DFT results

At the DFT-r2SCAN level, B<sub>31</sub>Co<sub>32</sub>Cu (Pm, no. 6) (spin-paired calculation) shows an energy of formation of -0.23 eV/atom. According to DFT-r2SCAN, BaBiO<sub>3</sub> (Pm-3m, no. 221) has an energy of formation of -1.97 eV/atom.